missing O atom with H added, near the boundary of amorphous HfO<sub>2</sub> on amorphous InGaZnO<sub>4</sub>, z = 0.0 Å into amorphous HfO<sub>2</sub>, with z = 0 at interface 1 / r2SCAN (remark: one site in one model; includes a wider rearrangement of the stack; a lower structure may be missing; the passivant doesn't stay bonded at the defect; its depth differs with its charge; not checked against measurements) / binding energy (positive if bound) relative to interstitial H 5.6 Å into the amorphous HfO2 (Fermi level at the VBM of amorphous InGaZnO4) 0.04 eV / binding energy (positive if bound) relative to interstitial H 5.6 Å into the amorphous HfO2 (Fermi level at mid-gap of amorphous InGaZnO4) 0.04 eV / binding energy (positive if bound) relative to interstitial H 5.6 Å into the amorphous HfO2 (Fermi level at the CBM of amorphous InGaZnO4) 0.04 eV